Calculated properties

r2SCAN meta-GGA gives an O atom (bonded to 3 In and 1 Zn; 2.57 Å from the defect) at an O vacancy holding two H (charge 0; as two H on metals; the missing O was bonded to 4 In; nearest metals In at 2.1 Å, In at 2.3 Å, In at 2.3 Å, In at 2.5 Å and Zn at 3.5 Å) in a-InGaZnO₄ at a low density of 5.53 g/cm³ (remark: not checked against measurements; a learned potential made the glass; the structure isn't a minimum in HSE06; with the core hole its sign may differ) an initial-state O 1s binding-energy shift (relative to its element's mean in the defect-free film) of 0.03 eV and an initial-state O 1s binding-energy shift (relative to the same atom without the defect) of -0.06 eV.
ωB97M-V//r²SCAN+rVV10 with a CCSD(T) cluster correction gives the reaction O-GaEt2* + H2O + H2O → O-GaEt(OH)* + C2H6 + H2O (co-reactant's ligand exchange; following O-H* + GaEt3 → O-GaEt2* + C2H6; the grafted Ga is bonded to one O and one OH of the surface) on α-cristobalite SiO₂(101) terminated by 4.9 non-geminal single silanol groups per nm² (1.63 nm² slab cell) (remark: r2SCAN+rVV10 missed its lab check on barriers) an activation barrier (from the adsorbed state) of 1.32 eV, a transition-state energy (relative to the separated reactants) of -0.08 eV and a reverse barrier (from the adsorbed products) of 0.94 eV.
RPBE//rev-vdW-DF2 gives the reaction HCl* → Cl* + H* on Ru(0001) precovered with 7.9 Cl per nm² (1.02 nm² cell) an activation barrier from the adsorbed reactant of 0.95 eV, a reverse activation barrier from the separately adsorbed products of 0.58 eV and an energy of the transition state relative to the gas-phase reactant of 1.03 eV.
ωB97M-V//r²SCAN+rVV10 predicts that the reaction Hf(NEtMe)4 → HfC12H32N4(H)* (in which the surface's O-H bond parts, with what it took from the surface in brackets; Hf(NEtMe)4 = tetrakis(ethylmethylamido)hafnium) at a full inhibitor layer of butanethiol (bound by BuSH + OH* → C4H9S* + H2O; 3.3 per nm²) on a-HfO₂ with a surface OH coverage of 6.7 per nm² (lateral cell area: 1.19 nm²) (remark: not checked against measurements; from a constrained structure, not a true saddle; one patch of a glass that a learned potential made; the top may be a constrained point on the way into the layer) has a transition-state energy (relative to the separated reactants) of -0.70 eV and a shift of the transition-state energy by the inhibitor (inhibited less uninhibited surface, each at its best site) of 0.95 eV.